Computed values

1. (0001)-oriented beta-Si3N4 with surface concentrations of 6.0 NH2/nm2 and 6.0 NH/nm2, reaction N-Ti(NH2)(NMe2)2* + NH3 → N-Ti(NH2)2(NMe2)* + HNMe2 (co-reactant's ligand exchange; following N-H* + Ti(NMe2)4 → N-Ti(NMe2)3* + HNMe2 and then N-Ti(NMe2)3* + NH3 → N-Ti(NH2)(NMe2)2* + HNMe2; the grafted Ti is bonded to one NH of the surface), 1.50 nm² cell: rev-vdW-DF2//r2SCAN+rVV10 (remark: r2SCAN+rVV10 missed its lab check on barriers) E_act (adsorbed reactants → TS) 0.95 eV, TS energy relative to isolated reactants 0.64 eV, reverse activation energy relative to the adsorbed products 0.33 eV, overall Ea (max. rise from any state to a later state, incl. desorption) 0.95 eV
2. (0001) surface of fluorinated α-Al2O3, 10.2 F atoms/nm², ligand transfer F* + GeCl4 → Cl* + GeFCl3, which hands Cl to a top Al atom (originally bonded to 2 O and 2 F), 1.37 nm² cell: r2SCAN+rVV10 (remark: this method missed its lab check on barriers; the starting site has a lower form) E(TS) − E(adsorbed state) 0.43 eV, transition state energy with respect to the separated reactants -0.04 eV, reverse activation energy from the adsorbed products 0.38 eV
3. α-cristobalite SiO2(101) with 4.9 single Si-OH groups per nm², etch step (*O)3SiF + HF(g) + HF(g) → (*O)2SiF2 + *OH + HF(g) (HF breaking the Si-O back bond, with a second HF as the proton's relay), 1.63 nm² cell: ωB97M-V//r2SCAN+rVV10 (remark: r2SCAN+rVV10 missed its lab check on barriers) E(TS) − E(adsorbed state) 1.52 eV, transition state energy with respect to the separated reactants 0.38 eV, reverse activation energy from the adsorbed products 0.63 eV
4. Ge(100)-(2×1), with one Br on each dimer atom, etch step (*Ge)2(*GeBr)GeBr + Br(g) → Ge-Br-Ge, with the radical bridging the two atoms whose bond has parted (Br• breaking the Ge-Ge dimer bond), 1.28 nm² cell: RPBE//r2SCAN+rVV10 (remark: r2SCAN+rVV10 missed its lab check on barriers; a barrierless path may exist; semilocal DFT tends to lower or remove radicals' barriers; the saddle may be that of another motion) ETS − EIS 0.51 eV, energy barrier of the back reaction from an intermediate 0.47 eV, overall activation barrier (maximum energy increase from any state to a subsequent one) 0.51 eV